Task: estimate the r2SCAN on HSE06 geometries result for the ($\mathrm{La_{Hf}}$ + $\mathrm{Zr_{Hf}}$) complex in m-HfO$_2$ (charge 0, spin 1/2, about C1 symmetry, nucleus: Hf with 7 O at 2.02 to 2.46 Å, 2.04 Å from the atom with the most spin).
Answer: Voronoi spin population of the atom -0.013 electrons

Q: What does r2SCAN on HSE06 geometries give for $\mathrm{S_{C}}$ in C (space group #227) (charge +1, spin 1/2, about C3v symmetry, nucleus: C with 4 C at 1.53 to 1.56 Å, 2.45 Å from the atom with the most spin, mean of 3 alike)?
A: The Voronoi spin population of the atom is 0.025 electrons.

Q: What does r2SCAN on HSE06 geometries give for the ($\mathrm{Sc_{Hf}}$ + $\mathrm{Vac_{O}}$) complex in ZrHfO$_4$ (space group #7) (polar orthorhombic phase, Hf and Zr in alternate (001) planes, charge +2, spin 1/2, on the O site with 2 Hf and 1 Zr at a mean 2.11 Å, about C1 symmetry, nucleus: Hf with 7 O at 2.06 to 2.26 Å, 3.16 Å from the atom with the most spin)?
A: The Voronoi spin population of the atom is -0.004 electrons.

Task: estimate the DD-PBE0 on HSE06 geometries result for $\mathrm{K_{Al}}$ in AlN (charge +1, spin 3/2, about C3v symmetry, nucleus: Al with 4 N at 1.86 to 1.89 Å, 1.89 Å from the atom with the most spin, mean of 6 alike) (remark: a state with opposed spins is lower; the ground state is unsure).
Answer: Voronoi spin population of the atom -0.003 electrons

Q: What does DD-PBE0 on HSE06 geometries give for the ($\mathrm{Ca_{Al}}$ + $\mathrm{H_{i}}$) complex in α-Al$_2$O$_3$ (charge +2, spin 1, about C1 symmetry, nucleus: Al with 6 O at 1.80 to 2.12 Å, 5.85 Å from the atom with the most spin)?
A: The Voronoi spin population of the atom is -0.008 electrons.

Q: What does DD-PBE0 on HSE06 geometries give for the ($\mathrm{Hf_{Zr}}$ + $\mathrm{Ti_{Zr}}$) complex in monoclinic ZrO$_2$ (space group #14) (charge -1, spin 1/2, about C1 symmetry, nucleus: Zr with 7 O at 2.06 to 2.29 Å, 3.43 Å from the atom with the most spin)?
A: The Voronoi spin population of the atom is 0.004 electrons.

Q: What does r2SCAN on HSE06 geometries give for $\mathrm{Ag_{Si}}$ in β-SiC (3C polytype, charge -2, spin 1/2, about C3v symmetry, nucleus: C with 4 Si at 1.87 to 1.90 Å, 6.4 Å from the atom with the most spin, mean of 3 alike)?
A: The Voronoi spin population of the atom is 0.014 electrons.

Q: What does DD-PBE0 on HSE06 geometries give for the ($\mathrm{Al_{Sn}}$ + $\mathrm{Sb_{Sn}}$) complex in rutile SnO$_2$ (space group #136) (charge +1, spin 1/2, about C1 symmetry, nucleus: Sn with 6 O at 2.06 to 2.10 Å, 4.85 Å from the atom with the most spin)?
A: The Voronoi spin population of the atom is 0.000 electrons.

Task: estimate the PBEsol on HSE06 geometries result for the ($\mathrm{Ti_{Hf}}$ + $\mathrm{Y_{Hf}}$) complex in zircon-type HfSiO$_4$ (charge 0, spin 1/2, about C1 symmetry, nucleus: Si with 4 O at 1.61 to 1.67 Å, 3.22 Å from the atom with the most spin).
Answer: Voronoi spin population of the atom -0.001 electrons

Task: estimate the r2SCAN on HSE06 geometries result for the ($\mathrm{Si_{Ga}}$ + $\mathrm{Vac_{Ga}}$) complex in GaP (charge +1, spin 3/2, about Cs symmetry, nucleus: Ga with 4 P at 2.34 to 2.39 Å, 5.98 Å from the atom with the most spin, mean of 2 alike) (remark: the ground state is unsure).
Answer: Voronoi spin population of the atom 0.008 electrons

Q: What does r2SCAN on HSE06 geometries give for vanadium (V, which isn't a vacancy) on Ga's site in zinc-blende GaAs (space group F-43m) (charge 0, spin 1, about Td symmetry, nucleus: Ga with 4 As at 2.45 to 2.46 Å, 4.02 Å from the atom with the most spin, mean of 12 alike)?
A: The Voronoi spin population of the atom is 0.007 electrons.

Q: What does DD-PBE0 on HSE06 geometries give for the ($\mathrm{Fe_{Ga}}$ + $\mathrm{P_{N}}$) complex in GaN (charge 0, spin 5/2, about C3v symmetry, nucleus: Fe with 3 N at 1.95 Å and 1 P at 2.25 Å, part of the defect and with the most spin)?
A: The Voronoi spin population of the atom is 3.941 electrons.

Task: estimate the DD-PBE0 on HSE06 geometries result for the ($\mathrm{N_{O}}$ + $\mathrm{N_{O}}$) complex in zircon-type ZrSiO$_4$ (charge +1, spin 1/2, about C1 symmetry, nucleus: Si with 3 O at 1.62 Å and 1 N at 1.77 Å, 2.57 Å from the atom with the most spin) (remark: a lower, rearranged state exists).
Answer: Voronoi spin population of the atom 0.027 electrons

Task: estimate the r2SCAN on HSE06 geometries result for As on Ge's site next to a vacancy of Ge in diamond-cubic Ge (space group Fd-3m) (at the measured lattice, charge -2, spin 1/2, about Cs symmetry, nucleus: Ge with 4 Ge at 2.46 to 2.51 Å, 4.45 Å from the atom with the most spin, mean of 2 alike) (remark: probably depends on the cell's size; sensitive to the k-mesh).
Answer: Voronoi spin population of the atom 0.015 electrons

Q: What does r2SCAN on HSE06 geometries give for the ($\mathrm{C_{N}}$ + $\mathrm{H_{i}}$) complex in h-BN (at the measured lattice, charge -1, spin 1/2, about C3v symmetry, nucleus: C with 1 H at 1.29 Å and 3 B at 1.51 Å, part of the defect, 1.29 Å from the atom with the most spin) (remark: this charge is never the stable one)?
A: The Voronoi spin population of the atom is 0.074 electrons.

Task: estimate the PBEsol on HSE06 geometries result for $\mathrm{Zn_{Si}}$ in zinc blende SiGe (an ordered alloy, charge 0, spin 1, about C3v symmetry, nucleus: Ge with 3 Si at 2.37 to 2.40 Å and 1 Zn at 2.46 Å, with the most spin, mean of 3 alike) (remark: probably depends on the cell's size).
Answer: Voronoi spin population of the atom 0.104 electrons

Q: What does PBEsol on HSE06 geometries give for the ($\mathrm{Ge_{Si}}$ + $\mathrm{Sn_{Si}}$) complex in α-quartz SiO$_2$ (charge -1, spin 1/2, about C1 symmetry, nucleus: Sn with 4 O at 1.97 to 2.08 Å, part of the defect and with the most spin) (remark: a lower, rearranged state exists)?
A: The Voronoi spin population of the atom is 0.371 electrons.

Q: What does HSE give for the ($\mathrm{Ti_{Ga}}$ + $\mathrm{Vac_{Ga}}$) complex in monoclinic Ga$_2$O$_3$ (charge +1, spin 1/2, on the Ga site with 4 O at a mean 1.84 Å and the Ga site with 4 O at a mean 1.84 Å, about C2 symmetry, nucleus: Ti with 6 O at 1.86 to 2.05 Å, part of the defect, 3.67 Å from the atom with the most spin) (remark: the ground state is unsure; may be spin-contaminated)?
A: The Voronoi spin population of the atom is 0.029 electrons, the spin-up minus spin-down s occupation in the atom's PAW sphere is 0.002 electrons, the N$_p$↑ − N$_p$↓ in the atom's PAW sphere is 0.003 electrons and the d-orbital spin population in the atom's PAW sphere is 0.027 electrons.

Q: What does r2SCAN on HSE06 geometries give for $\mathrm{Tc_{Si}}$ in β-Si$_3$N$_4$ (charge +1, spin 1, about Cs symmetry, nucleus: Si with 4 N at 1.72 to 1.75 Å, 3.09 Å from the atom with the most spin, mean of 2 alike)?
A: The Voronoi spin population of the atom is 0.011 electrons.

Task: estimate the r2SCAN on HSE06 geometries result for the ($\mathrm{S_{P}}$ + $\mathrm{Vac_{P}}$) complex in InP (charge +1, spin 1/2, about C1 symmetry, nucleus: In with 3 P at 2.56 to 2.60 Å and 1 In at 3.22 Å, with the most spin) (remark: this charge is never the stable one).
Answer: Voronoi spin population of the atom 0.264 electrons

Task: estimate the DD-PBE0 on HSE06 geometries result for the ($\mathrm{B_{Mg}}$ + $\mathrm{Ti_{Mg}}$) complex in MgO (charge -1, spin 1, about Cs symmetry, nucleus: Ti with 6 O at 2.08 to 2.28 Å and 1 B at 2.17 Å, part of the defect and with the most spin).
Answer: Voronoi spin population of the atom 1.334 electrons

Task: estimate the DD-PBE0 on HSE06 geometries result for Sn on La's site in hexagonal La2O3 (space group P-3m1) (charge 0, spin 1/2, about C3v symmetry, nucleus: Sn with 4 O at 2.09 to 2.10 Å, part of the defect and with the most spin) (remark: this charge is never the stable one).
Answer: Voronoi spin population of the atom 0.436 electrons